Q: What does DFT (r2SCAN) give for Ag13Zn2 [C2/m, #12] (slab: large)?
A: The E_ads of H2O (r2SCAN) is -0.24 eV, the E_ads of NH3 (r2SCAN) is -0.49 eV and the H2O adsorption energy minus NH3 adsorption energy with the r2SCAN meta-GGA functional is 0.254 eV.

Q: What does DFT (r2SCAN) give for the (100) surface of Ni2FeO4 [Fd-3m] (slab: large)?
A: The E_ads of H2O (r2SCAN) is -1.06 eV.

Q: What does DFT (r2SCAN) give for an AcNi2Ge(101) slab [Pnma, #62] (slab: large)?
A: The E_ads of H2O (r2SCAN) is -0.88 eV, the E_ads of NH3 (r2SCAN) is -0.75 eV and the H2O adsorption energy minus NH3 adsorption energy with the r2SCAN meta-GGA functional is -0.13 eV.

Q: What does DFT (r2SCAN) give for a CuNi9O10(120) slab [P-1, #2]?
A: The E_ads of H2O (r2SCAN) is -0.64 eV, the E_ads of NH3 (r2SCAN) is -0.91 eV and the H2O adsorption energy minus NH3 adsorption energy with the r2SCAN meta-GGA functional is 0.272 eV.

Task: estimate the DFT (r2SCAN) result for a CaCu5-type GdCo5(10-10) slab.
Answer: E_ads of H2O (r2SCAN) -0.78 eV

Q: What does DFT (r2SCAN) give for a Heusler Co2FeGe(110) slab (slab: large)?
A: The E_ads of H2O (r2SCAN) is -0.50 eV, the E_ads of NH3 (r2SCAN) is -0.79 eV and the H2O adsorption energy minus NH3 adsorption energy with the r2SCAN meta-GGA functional is 0.289 eV.

Q: What does DFT (r2SCAN) give for the (210) surface of VRuP [Pnma]?
A: The E_ads of H2O (r2SCAN) is -0.97 eV, the E_ads of NH3 (r2SCAN) is -1.28 eV and the H2O adsorption energy minus NH3 adsorption energy with the r2SCAN meta-GGA functional is 0.306 eV.

Q: What does DFT (r2SCAN) give for a CaCu5-type LaCu5(10-10) slab?
A: The E_ads of H2O (r2SCAN) is -0.89 eV, the E_ads of NH3 (r2SCAN) is -0.81 eV and the H2O adsorption energy minus NH3 adsorption energy with the r2SCAN meta-GGA functional is -0.082 eV.

Q: What does DFT (r2SCAN) give for W3B2 [P4/mbm, #127] (remark: −1.21 eV on another face)?
A: The E_ads of H2O (r2SCAN) is -0.81 eV.

Q: What does DFT (r2SCAN) give for a Zr2RhCu(100) slab [P21/m, #11]?
A: The E_ads of H2O (r2SCAN) is -1.00 eV, the E_ads of NH3 (r2SCAN) is -1.20 eV and the H2O adsorption energy minus NH3 adsorption energy with the r2SCAN meta-GGA functional is 0.201 eV.

Q: What does DFT (r2SCAN) give for the (001) surface of Sm2Fe4Co13 [C2/m] (slab: large)?
A: The E_ads of H2O (r2SCAN) is -0.99 eV, the E_ads of NH3 (r2SCAN) is -1.07 eV and the H2O adsorption energy minus NH3 adsorption energy with the r2SCAN meta-GGA functional is 0.079 eV.

Task: estimate the DFT (r2SCAN) result for a Ba2CuIrO6(101) slab [I4/m, #87].
Answer: E_ads of H2O (r2SCAN) -0.73 eV, E_ads of NH3 (r2SCAN) -0.57 eV and H2O adsorption energy minus NH3 adsorption energy with the r2SCAN meta-GGA functional -0.158 eV